Simulation summary

At the r²SCAN level, an O vacancy with added 2 F near the interface of SiO2 on Si(001) (model 2) (0.8 Å into the Si from interface 1) (remark: one site in one model; not checked against measurements) shows a binding energy (positive if bound) relative to 2 free F atoms (charge 0 before and after) of 9.24 eV, a binding energy (positive if bound) relative to 2 free F atoms (Fermi level at the VBM of Si) of 9.24 eV, a binding energy (positive if bound) relative to 2 free F atoms (Fermi level at mid-gap of Si) of 9.24 eV and a binding energy (positive if bound) relative to 2 free F atoms (Fermi level at the CBM of Si) of 9.24 eV.